At the HSE06 with independent particles level, Bi2CrRhO6 (bismuth chromium rhodium oxide) in #146 (wavelength: 193) shows an optical absorption coefficient at 193 nm (HSE06 bands) of 110.06 per μm and a HSE06 high-frequency dielectric constant in the independent-particle approximation of 6.32.
According to HSE06 with independent particles, AgScO2 (silver scandium oxide) in #166 (wavelength: 193) has an optical absorption coefficient at 193 nm (HSE06 bands) of 46.98 per μm, a HSE06 high-frequency dielectric constant in the independent-particle approximation of 4.42 and an Abbe value based on the HSE06 electronic structure of 23.5.
At the HSE06 with independent particles level, Li3LuAt6 in #149 (wavelength: 193) shows an optical absorption coefficient at 193 nm (HSE06 bands) of 95.37 per μm, a HSE06 high-frequency dielectric constant in the independent-particle approximation of 4.97 and an Abbe value based on the HSE06 electronic structure of 14.2.
At the HSE06 with independent particles level, LuBi3O6 (lutetium bismuth oxide) in #146 (wavelength: 193) shows an optical absorption coefficient at 193 nm (HSE06 bands) of 88.34 per μm, a HSE06 high-frequency dielectric constant in the independent-particle approximation of 5.25 and an Abbe value based on the HSE06 electronic structure of 17.6.
At the HSE06 with independent particles level, ScNbO4 (scandium niobium oxide) in #88 (wavelength: 193) shows an optical absorption coefficient at 193 nm (HSE06 bands) of 85.45 per μm, a HSE06 high-frequency dielectric constant in the independent-particle approximation of 4.57 and an Abbe value based on the HSE06 electronic structure of 25.3.
At the HSE06 with independent particles level, NaLaPt2O6 (sodium lanthanum platinum oxide) in #31 (wavelength: 193) shows an optical absorption coefficient at 193 nm (HSE06 bands) of 94.82 per μm and a HSE06 high-frequency dielectric constant in the independent-particle approximation of 7.08.
According to HSE06 with independent particles, MoO3 (molybdenum oxide) in #161 (wavelength: 193) has an optical absorption coefficient at 193 nm (HSE06 bands) of 140.44 per μm, a HSE06 high-frequency dielectric constant in the independent-particle approximation of 5.18 and an Abbe value based on the HSE06 electronic structure of 17.1. As measured, MoO3 (Pnma) has an electronic permittivity of 5.7.
According to HSE06 with independent particles, La2Pt2O7 (lanthanum platinum oxide) in #227 (wavelength: 193) has an optical absorption coefficient at 193 nm (HSE06 bands) of 81.43 per μm and a HSE06 high-frequency dielectric constant in the independent-particle approximation of 5.53.